Calculated properties

Compound	Symmetry	Functional	Result	experimental value
Rb2TiBr4I2	C2/m	r²SCAN	volume per atom 36.2 Å^3/atom	-
fluorite-type CoSi2	Fm-3m	r²SCAN	N(E) within ~0.2 eV of EF 0.325 states/eV per atom; average Fermi velocity 7.856 10⁵ m/s; intraband plasma frequency ωp (isotropic average) 6.552 eV; ρ × λ (directional average) 9.338 10⁻¹⁶ Ω m²	plasma energy = 5.8 eV (optical)